First-principles data

the gas-phase dissociation SiH3(iPr-amd)⁻ → SiH2(iPr-amd) + H⁻, iPr-amd: N,N'-diisopropylacetamidinato; ωB97M-V//ωB97X-D3(BJ) (remark: not checked against measurements; the ion is at best metastable; a dipole-bound anion wouldn't show in this basis); fragmentation energy at 0 K 2.21 eV
cubic aluminum phosphide, S_P, charge +1, no free-carrier scattering, 1e20 defects/cm³; r2SCAN + T-matrix and Boltzmann transport (remark: this method missed its lab check on dopants that give free carriers; the defect's scattering is probably a little low); reduction in lattice thermal conductivity at 300 K 7.3 %; thermal resistivity increment ΔW (300 K) 0.75 m K/kW
alpha-quartz silica in P3221, No. 154, P_i; DD-RSH-CAM (remark: a lower state may be missing; the host's gap may be too wide; this method missed its lab check); (3+/2+) triple donor level above the valence band 3.68 eV; (3+/2+) triple donor level below the conduction band 7.25 eV; (2+/+) double donor level above the valence band 4.76 eV; (2+/+) double donor level below the conduction band 6.16 eV; (+/0) donor level above the valence band 5.58 eV; donor ionization energy (+/0) 5.35 eV
fragmentation of an isolated AlH2(CF3) molecule into AlH2⁻ and CF3 upon electron attachment; CCSD(T)//ωB97X-D3(BJ) (remark: not checked against measurements); E_th (thermochemical, 0 K) 2.31 eV
4H-silicon carbide, O_C-As_Si associate, 4H polytype, charge +2, spin 1/2, on the hexagonal site of C and the quasi-cubic site of Si, about Cs symmetry, nucleus: Si with 4 C at 1.87 to 1.89 Å, 2.98 Å from the atom with the most spin; PBEsol on HSE06 geometries; spin-up minus spin-down electron count in the atom's Voronoi cell 0.024 electrons
reaction of adsorbed cyclo[C(CHCH3)CCHCHCH] with adsorbed O to adsorbed cyclo[C(CHCH2)CCHCHCH] and OH on Ru(10-15); rev-vdW-DF2; C-H bond length in the transition state (breaking bond) 1.41 Å; hydrogen-oxygen distance in the activated complex (bond being formed) 1.32 Å; TS imaginary mode frequency with a frozen slab (absolute value) 1444 cm^-1; net adsorbate charge at the transition state from Bader analysis -1.51 e; ΔZPE‡ (forward) -0.12 eV
surface decomposition of AlCl4* to AlCl3* + Cl* on the Al termination of Al3Ta(110); harmonic transition-state theory on r2SCAN+rVV10//rev-vdW-DF2 (remark: the same calculation in rev-vdW-DF2 missed its lab check on barriers); log10 of the forward rate constant in s⁻¹ at 200 °C 11.8; log10 of the forward rate constant in s⁻¹ at 300 °C 11.9; log10 of the forward rate constant in s⁻¹ at 400 °C 12.0; log10 k_b (s⁻¹ per site, unit coverages) at 300 °C 9.8
breakdown of surface-bound Al(CH3)2Cl to adsorbed Al(CH3)Cl and CH3 fragments on Al-terminated θ-CuAl2(001) precovered with 21.9 × 10¹⁴ Cu atoms/cm², 1.46 nm² cell; rev-vdW-DF2 (remark: this method missed its lab check on clean surfaces' barriers; the surface itself rearranges; the layer rearranges into a lower form than its reference; an adsorbed state may be short-lived; it may split as it lands; the layer has a lower arrangement that the search missed; the barrier may be too high, as the path starts above the reactants' lowest state; counts from the reactant's rearranged layer; the top may be too high, as its layer is in a higher form than the reactant's; the layer is metastable); E_a from the adsorbed reactant 0.74 eV
amorphous 1:1:4 indium-gallium-zinc oxide, O atom (bonded to 4 Zn; 3.64 Å from the defect) at an O vacancy holding one H (charge +1; as H on metal; the missing O was bonded to 1 Ga and 2 Zn; nearest metals Zn at 1.9 Å, Ga at 1.9 Å, Zn at 2.3 Å, Zn at 3.5 Å and In at 3.6 Å); HSE06 on r2SCAN geometries (remark: such values missed their lab check; a learned potential made the glass; the sign means little, as η is near 1); electric quadrupole coupling constant C_Q of the O-17 nucleus 2.34 MHz
Si(001)-(2×1):H surface, band of the Si-H stretch of SiH bonded to B and two Si (one mode per cell) at the reacting site after the step BH3(g) + H* → BH2* + H2(g) (at a surface Si atom), 2.4 nm² cell; r2SCAN+rVV10 (remark: the product may have lower forms); harm. freq. 2113 cm^-1; Morse estimate of the anharmonic vibrational wave number 2031 cm^-1; harmonic freq. (deuterated, H → D) 1519 cm^-1
InGaZnO4 with an amorphous structure, O atom (neighbours Ga at 1.82 Å (which has 4 O), Ga at 1.84 Å (4 O), Ga at 2.01 Å (5 O); 2.35 Å from the defect) at interstitial H (charge -1; as H on metal; nearest metals In at 1.7 Å, Ga at 1.9 Å, Ga at 2.9 Å, In at 3.4 Å and In at 3.5 Å); LAK ΔSCF on r2SCAN geometries (remark: not checked against measurements; a learned potential made the glass; usually not the lowest form at this charge; without the cell's charged background, about 0.2 eV higher per unit of positive charge); ΔE_B(O 1s) with respect to the pristine-film O average -0.21 eV
metal-insulator-metal stack (amorphous HfO2, W(110) electrodes, O excess of 6.2 atoms/nm²), O atom (bonded to 3 Hf at 2.07 to 2.23 Å; 5.0 Å into the amorphous HfO2 from the electrode's outer plane) in a stack; PBEsol ΔSCF on r2SCAN geometries (remark: atoms' shifts narrowly missed their lab check; one small model of the interface; the stack has a lower, rebuilt form; the shift's zero is unsure by a few tenths of an eV); O 1s BE shift (reference: mean peak position in amorphous HfO2, 3–5.5 Å from the metal) -0.19 eV; initial-state contribution to the O 1s core-level shift relative to the mean line in the amorphous HfO2 at 3 to 5.5 Å from the metal -0.17 eV; screening contribution to the O 1s binding energy shift relative to the average at 3–5.5 Å from the metal in amorphous HfO2 -0.02 eV
scandium trialuminide in Pm-3m, No. 221, germanium diffusing by the vacancy mechanism, on Al's site, paired with a vacancy of Al; r2SCAN meta-GGA (remark: not checked against measurements); impurity–vacancy binding energy (positive if attractive) 0.28 eV
adsorbed OH on Si-terminated PtSi(011), with lattice axes ordered b < a < c, 1.58 nm² cell; rev-vdW-DF2 (remark: not checked against measurements; the surface itself rearranges; lies above a mixture of thinner and denser layers in rev-vdW-DF2; may be far too high, as forms that rebuild the surface were set aside); ΔE_f per adsorbate at 10.8 nm^-2 vs. H2O(g) and H2(g), mean -0.91 eV; ΔE_f per adsorbate at 12.0 nm^-2 vs. H2O(g) and H2(g), mean -0.84 eV
periclase (magnesium oxide), Ni_i; r2SCAN with HSE06 band edges (remark: a lower state may be missing; a further charge may be stable; the carriers may be the host's own; a charge may not be stable); upper limit of the stable charge-state range 3 e
palladium monosilicide in Pnma, No. 62, Si lattice sites left vacant at random, 6.2 per 100 lattice sites, or 12% of the Si sites; r2SCAN on PBEsol geometries (remark: a cell changed shape, which a film might not allow); electronic density of states at the Fermi energy, N(E_F) 0.25 states/(eV atom)
wurtzite-structure ZnO with 66.7% of its cation sites occupied by Mg, stress-free, one quasi-random Mg32Zn16O48 cell; GGA-PBEsol (remark: not checked against measurements); thickness coupling coefficient kt² 19.1 %
amorphous 5:1:6 indium-gallium-zinc oxide, Zn atom (bonded to 3 O; to 4 O without the defect; 3.39 Å from the defect) at an O vacancy holding one H (charge -1; as H on metal; the missing O was bonded to 1 In, 1 Ga and 2 Zn; nearest metals Zn at 1.9 Å, Ga at 1.9 Å, In at 2.2 Å, Zn at 2.3 Å and Zn at 3.4 Å); r2SCAN meta-GGA (remark: such values missed their lab check; a learned potential made the glass; it may ionize in a larger cell; metals trap two of the electrons, and in HSE06 such forms are almost never as stable as charge +1); ⁶⁷Zn NQCC (C_Q) 12.0 MHz; EFG tensor asymmetry 0.72
decomposition of adsorbed SiH2Cl2 to adsorbed SiHCl2 and adsorbed H on silicon-terminated HfSi(210) (indexed with b < c < a); harmonic transition-state theory on optB88-vdW//rev-vdW-DF2 (remark: the same calculation in rev-vdW-DF2 missed its lab check on barriers; it probably has a faster way to split); log10 of the forward rate constant in s⁻¹ at 200 °C 11.3; log10 of the forward rate constant in s⁻¹ at 300 °C 11.6; log10 of the forward rate constant in s⁻¹ at 400 °C 11.8; log10 k_b (s⁻¹ per site, unit coverages) at 300 °C 9.5; log10 of the reactive sticking coefficient at 300 °C 0.0
reaction 3 Mo(PF3)6(g) + 2 Si2Cl6(g) → Mo3Si(s) + 3 SiCl4(g) + 18 PF3(g); rev-vdW-DF2 (remark: this method missed its lab check, putting depositions too far uphill); reaction energy (electronic) 7.75 eV; free energy of reaction, ΔG_r, at 200 °C and a partial pressure of 1 bar for each gas -5.96 eV; free energy of reaction, ΔG_r, at 300 °C and a partial pressure of 1 bar for each gas -8.53 eV; free energy of reaction, ΔG_r, at 400 °C and a partial pressure of 1 bar for each gas -11.04 eV
monoclinic gallium oxide, P_O, threefold (two tetrahedral Ga neighbors) O site, charge +1, P relaxed off the site; r2SCAN meta-GGA; distance r(P–O) to the nearest O (counting atoms neighbouring P or its initial position) 1.73 Å; k_stretch(P–O) for the O closest to P among those adjacent to it or to its initial site 13.0 eV/Å²; d(P–Ga) for the 2 closest Ga neighboring P or its starting site 2.22 Å; spring constant for stretching between phosphorus and each of the 2 closest gallium atoms adjacent to it or to its initial position 12.9 eV/Å²; 3rd shortest P–Ga distance, counting neighbors of P and of its unrelaxed position 2.24 Å; longitudinal spring constant between phosphorus and its 3rd nearest gallium atom among the neighbors of its relaxed and initial positions 12.3 eV/Å²
the gas-phase dissociation ScHEt2 → ScEt2 + H; ωB97M-V//ωB97X-D3(BJ) (remark: not checked against measurements); bond dissociation energy (BDE) at 0 K 3.29 eV
sinoite (disilicon dinitride oxide), Va_Si-Va_O associate, charge -1, spin 1/2, about C1 symmetry, nucleus: N with 2 Si at 1.69 Å, with the most spin; r2SCAN on HSE06 geometries (remark: in a test radical the isotropic part was over 25% off the all-electron value); isotropic part of the nitrogen-14 hyperfine tensor 68.6 MHz; ¹⁴N anisotropic hyperfine constant b (A∥ = a + 2b) 35.0 MHz
(01-12) surface of α-AlF3 at its pentacoordinate site, reaction Al* + 3 F* + PMe3(g) → Al vacancy + AlF3(PMe3)(g) at a top Al atom (originally bonded to 5 F), 1.92 nm² cell; RPBE//r2SCAN+rVV10 (remark: not checked against measurements); overall reaction energy per removed atom 1.93 eV